We ran hybrid DFT (HSE06) on Sr4AgTa3O12 [P21/c] and found that its theoretical energy gap is 2.33 eV.
We ran hybrid DFT (HSE06) on cubic HfO$_3$Ra [Pm$\bar{3}$m] and found that its theoretical energy gap is 5.21 eV.
When tetragonal CaSnTe$_2$ [P4/nmm] is calculated with hybrid DFT (HSE06), the theoretical energy gap is 0.71 eV.
We ran r2SCAN+rVV10 on K5Pa4Ir12Si12 [Cmmm] and found that its theoretical energy gap is 0.00 eV.
We ran hybrid DFT (HSE06) on Na6(BO4)(BO3) [Pc] and found that its theoretical energy gap is 4.80 eV.
We ran hybrid DFT (HSE06) on TiC53 [F-43m] and found that its theoretical energy gap is 3.84 eV.
We ran DFT (r2SCAN) on tetragonal Ge$_2$Re [I4/mmm] and found that its theoretical energy gap is 0.00 eV.
When Sc2ZrTaReOs3 [Pmm2] is calculated with DFT (r2SCAN), the theoretical energy gap is 0.00 eV.
We ran hybrid DFT (HSE06) on triclinic Hf$_{23}$O$_{64}$PaScSi$_7$ [P1] and found that its theoretical energy gap is 4.85 eV.
We ran hybrid DFT (HSE06) on monoclinic BeInN$_3$Si [Cc] and found that its theoretical energy gap is 3.76 eV.
We ran r2SCAN+U on tetragonal Bi$_2$CoO$_4$ [P$\bar{4}$2$_1$c] and found that its theoretical energy gap is 2.08 eV.
When brownmillerite AlMnO$_5$Sr$_2$ is calculated with SCAN, the theoretical energy gap is 1.34 eV.